## Ba2Mg(BO3)2 (space group R-3m)
r2SCAN results
net magnetic moment: 0.00 μB per atom

## Li3GaAs2 (space group I-42d)
r2SCAN results
net magnetic moment: 0.00 μB per atom

## Tl2Ag2TeS (space group Pmc21)
r²SCAN+rVV10 results
net magnetic moment: 0.00 μB per atom

## LuCo4Cd (space group F-43m)
r2SCAN results
net magnetic moment: 1.03 μB per atom

## BaZr(BO3)2 (space group R-3)
r²SCAN+rVV10 results
net magnetic moment: 0.00 μB per atom

## La6C2Cl7 (space group C2/m)
r²SCAN+rVV10 results
net magnetic moment: 0.00 μB per atom

## GdInO3 (space group P63/mmc)
r2SCAN results
net magnetic moment: 0.00 μB per atom

## Ni2Si (space group P-62m)
PBE results
net magnetic moment: 0.00 μB per atom

## ErCl3 (space group Pnma)
r2SCAN results
remark: 4f moments left out
net magnetic moment: 0.00 μB per atom

## Ru2HfSi (space group Fm-3m)
r2SCAN results
net magnetic moment: 0.00 μB per atom

## BeNiMnO4 (space group P4122)
r²SCAN+U results
remark: the magnetic order is undecided
net magnetic moment: 0.00 μB per atom

## KCu3O2 (space group P-3m1)
r2SCAN results
net magnetic moment: 0.00 μB per atom

## ordered BSe0.5S0.5 (space group P3m1)
r²SCAN+rVV10 results
net magnetic moment: 0.00 μB per atom

## Ca4La2Co9Ni4Sb (space group I4/mcm)
r2SCAN results
net magnetic moment: 0.84 μB per atom

## Ba3MgSi2O8 (space group P-3m1)
HSE06 results
net magnetic moment: 0.00 μB per atom

## GdRh2SiB (space group I4mm)
PBE results
net magnetic moment: 0.00 μB per atom

## EuIr3P (space group P4/nmm)
r2SCAN results
net magnetic moment: 0.00 μB per atom

## ScAgSn (space group P-62m)
r2SCAN results
net magnetic moment: 0.00 μB per atom

## LiFeCrOsO6 (space group R3)
r2SCAN results
net magnetic moment: 0.50 μB per atom

## LuPtSn (space group P-62m)
PBEsol results
net magnetic moment: 0.00 μB per atom

## Tm6TlIn (space group Fm-3m)
r2SCAN results
remark: 4f moments left out
net magnetic moment: 0.39 μB per atom

## LuCoO3 perovskite (space group Pnma)
r²SCAN+U results
net magnetic moment: 0.00 μB per atom

## Zn2BeN2 (space group P63/mmc)
HSE06 results
net magnetic moment: 0.00 μB per atom

## LuMoO4(IO3) (space group P-1)
r²SCAN+D4 results
net magnetic moment: 0.00 μB per atom

## Cs2MnCrO4 (space group I-4)
r2SCAN results
net magnetic moment: 0.38 μB per atom

## SrLaZnTaO6 (space group F-43m)
r2SCAN results
net magnetic moment: 0.00 μB per atom

## HfB (space group Cmcm)
PBE results
net magnetic moment: 0.00 μB per atom

## BaTiFeAs2 (space group P3m1)
r2SCAN results
remark: the magnetic order is undecided
net magnetic moment: 0.41 μB per atom

## Y2PtTl (space group P4/mmm)
r2SCAN results
net magnetic moment: 0.00 μB per atom

## orthorhombic AgInS2
r2SCAN results
net magnetic moment: 0.00 μB per atom

## B2 YAl
r2SCAN results
net magnetic moment: 0.00 μB per atom

## Tl5Te3 (space group I4/mcm)
PBE results
net magnetic moment: 0.00 μB per atom